First-principles data

According to TASK, the (11-20) surface of ScInSe2 (R-3m) (5.8 Å film) has an electron affinity of 3.23 eV.
According to HSE06 hybrid DFT, the (1 0 0) surface plane of CASN (#4) (t$_{film}$ = 14.7 Å) has an electron affinity of 0.98 eV.